4H-SiC (space group P63mc), Zn on Si's site, 4H polytype, charge +1, spin 3/2, on the hexagonal site of Si, about C3v symmetry, nucleus: C with 4 Si at 1.88 to 1.89 Å, 2.95 Å from the atom with the most spin, mean of 3 alike
functional: r²SCAN on HSE06 geometries
remark: in a test radical the isotropic part was over 25% off the all-electron value
isotropic ¹³C hyperfine coupling a: 3.85 MHz
axial ¹³C hyperfine coupling b (A∥ = a + 2b): 1.72 MHz